DFT results

As measured, unstrained CsCl (Pm-3m) has a band gap of 8.3 eV. rock-salt caesium chloride (Fm-3m, No. 225) (-2% biaxial strain in the (001) plane) was studied in GW (G₀W₀@PBE), where its computed lowest direct band-gap energy E_dir equals 7.676 eV.
Within r2SCAN+D4, trigonal In2GaPSb2 (P3m1, No. 156) (remark: without LO-TO splitting) is found to have a top zone-centre optical mode of 308 cm-1.
Within PBE, FeCo7 (Fmmm) (-3% biaxial strain in the (010) plane, other dimensions held) is found to have a magnetization M of 1.72 μB/atom.
Within PBE, GaAlO3 (P21) is found to have an electron effective mass of 0.41 m0.
Within PBEsol, orthorhombic Sr2BiTaO6 (Pmm2, No. 25) is found to have a formation energy per atom of -2.50 eV per atom.
Within MACE-MPA-0 (machine-learned potential), trigonal Pb2NiSe2Te (P3m1, No. 156) (remark: doubtful: it relaxed to a cell whose proportions differ from the given one's by over 8%) is found to have a formation energy per atom of -0.30 eV per atom.
hcp Zn (P63/mmc) (at 2 GPa) was studied in PBE+D3(BJ), where its electronic DOS in a window of about ±0.2 eV centered on the Fermi energy equals 0.177 states/eV per atom and its mean Fermi velocity ⟨v_F⟩ equals 14.53 10⁵ m/s.
Within PBEsol, rhombohedral GaAlPAs (R3m, No. 160) (+1% biaxial strain in the (11-20) plane) is found to have a relative change in the (11-20) interplanar spacing of -0.573 %.